At the HSE06 level, the (001) surface of Ti2MoGe2Si4 (space group C222) (19.6 Å film) shows an electronic DOS in a window of about ±0.2 eV centered on the Fermi energy of 0.438 states/eV per atom.
At the WC level, a neutral Zn vacancy defect (Vac(Zn)) (site 3 of 4) in Cd₃Zn₄O₇ (space group Cm, monoclinic) (28-site supercell) shows a total magnetic moment per cell of 1.912 μ_B and a largest local magnetic moment (spin contribution) of 0.430 μ_B.